DFT results

ScAuSe₂ (space group R-3m)
functional: r2SCANh
theoretical minimum direct energy gap: 2.429 eV